Simulation summary

According to DFT (r2SCAN), tetragonal Th2Pt2Au [P4/mbm] has a magnetic moment per atom of 0.00 Bohr magnetons per atom.